Calculated properties

At the DFT-HSE06 level, an oxygen atom occupying a nitrogen lattice site in AlGaNP (P-4m2) (site fraction 1/8) shows a N(E) within ~0.4 eV of E_F of 0.052 states/eV per atom.

At the DFT-HSE06 level, the (010) surface of Cd4ZnSeTe4 (Cm) (8.9 Å film) shows a conduction band minimum below the vacuum level of 3.62 eV.